Computed values

r2SCAN run on NbVNiPt [Pmmm] finished: interband ε2 (3 eV) = 20, interband ε2 (5 eV) = 9.3
r2SCAN run on Y5PdGa2 [Pbam] finished: interband ε2 (0.5 eV) = 61, interband ε2 (0.75 eV) = 42, interband ε2 (1 eV) = 35, interband ε2 (1.25 eV) = 27, interband ε2 (1.5 eV) = 21, interband ε2 (2 eV) = 15
r²SCAN+rVV10 run on LaSnSe [P4/nmm] finished: interband ε2 (0.5 eV) = 4.8, interband ε2 (0.75 eV) = 3.8, interband ε2 (1 eV) = 4.5, interband ε2 (1.25 eV) = 14, interband ε2 (1.5 eV) = 5.6, interband ε2 (2 eV) = 3.9
r2SCAN run on MgNbMn4 [F-43m] finished: interband ε2 (0.5 eV) = 67, interband ε2 (0.75 eV) = 61, interband ε2 (1 eV) = 60, interband ε2 (1.25 eV) = 43, interband ε2 (1.5 eV) = 39, interband ε2 (2 eV) = 29
r2SCAN run on Sc4Pt2CuZn [R-3m] finished: interband ε2 (3 eV) = 6.0, interband ε2 (5 eV) = 12
r2SCAN run on TaPd2Pt5 [I4/mmm] finished: interband ε2 (3 eV) = 18, interband ε2 (5 eV) = 6.7
r2SCAN run on TaIrZn [Cmcm] finished: interband ε2 (0.5 eV) = 25, interband ε2 (0.75 eV) = 23, interband ε2 (1 eV) = 28, interband ε2 (1.25 eV) = 22, interband ε2 (1.5 eV) = 20, interband ε2 (2 eV) = 19
r2SCAN run on SrHf2Pt2 [I4/mmm] finished: interband ε2 (0.5 eV) = 44, interband ε2 (0.75 eV) = 39, interband ε2 (1 eV) = 23, interband ε2 (1.25 eV) = 19, interband ε2 (1.5 eV) = 17, interband ε2 (2 eV) = 9.6
r2SCAN run on Ni6BP2 [P-62m] finished: interband ε2 (0.5 eV) = 8.9, interband ε2 (0.75 eV) = 27, interband ε2 (1 eV) = 32, interband ε2 (1.25 eV) = 33, interband ε2 (1.5 eV) = 26, interband ε2 (2 eV) = 23
r2SCAN run on ThP [Fm-3m] finished: interband ε2 (3 eV) = 5.7, interband ε2 (5 eV) = 11
r²SCAN+rVV10 run on EuSe [Pm-3m] finished: interband ε2 (3 eV) = 5.5, interband ε2 (5 eV) = 9.8
r2SCAN run on YPdAl3 [P21/m] finished: interband ε2 (3 eV) = 14, interband ε2 (5 eV) = 7.2
r2SCAN run on La3Ag3In8 [Immm] finished: interband ε2 (0.5 eV) = 50, interband ε2 (0.75 eV) = 47, interband ε2 (1 eV) = 47, interband ε2 (1.25 eV) = 42, interband ε2 (1.5 eV) = 39, interband ε2 (2 eV) = 25
r2SCAN run on HfNbZn [Amm2] finished: interband ε2 (3 eV) = 18, interband ε2 (5 eV) = 8.3
r²SCAN+rVV10 run on HgIn3F3 [P21/m] finished: interband ε2 (0.5 eV) = 35, interband ε2 (0.75 eV) = 13, interband ε2 (1 eV) = 8.6, interband ε2 (1.25 eV) = 6.6, interband ε2 (1.5 eV) = 5.9, interband ε2 (2 eV) = 8.6
r²SCAN+rVV10 run on CsUSe2 [R-3m] finished: interband ε2 (3 eV) = 1.1, interband ε2 (5 eV) = 4.5
r2SCAN run on Ba2InGe3 [Cm] finished: interband ε2 (0.5 eV) = 18, interband ε2 (0.75 eV) = 13, interband ε2 (1 eV) = 9.7, interband ε2 (1.25 eV) = 10, interband ε2 (1.5 eV) = 10, interband ε2 (2 eV) = 13
r2SCAN run on SrCaPd2Al4 [Amm2] finished: interband ε2 (3 eV) = 9.7, interband ε2 (5 eV) = 3.9
r2SCAN run on Ni2PdPt [P4/mmm] finished: interband ε2 (0.5 eV) = 70, interband ε2 (0.75 eV) = 37, interband ε2 (1 eV) = 38, interband ε2 (1.25 eV) = 36, interband ε2 (1.5 eV) = 33, interband ε2 (2 eV) = 20
r2SCAN run on LaMgIn [P-62m] finished: interband ε2 (3 eV) = 8.7, interband ε2 (5 eV) = 5.8
r2SCAN run on Ca2NiPtZn [Imm2] finished: interband ε2 (3 eV) = 7.8, interband ε2 (5 eV) = 4.8
r2SCAN run on Ru3Ir [Pmm2] finished: interband ε2 (0.5 eV) = 53, interband ε2 (0.75 eV) = 43, interband ε2 (1 eV) = 41, interband ε2 (1.25 eV) = 36, interband ε2 (1.5 eV) = 41, interband ε2 (2 eV) = 52
r2SCAN run on Pd9ZnAl2 [P4/mmm] finished: interband ε2 (0.5 eV) = 53, interband ε2 (0.75 eV) = 37, interband ε2 (1 eV) = 29, interband ε2 (1.25 eV) = 21, interband ε2 (1.5 eV) = 21, interband ε2 (2 eV) = 30
r²SCAN+rVV10 run on SbTe3 [C2/m] finished: interband ε2 (3 eV) = 1.9, interband ε2 (5 eV) = 0.71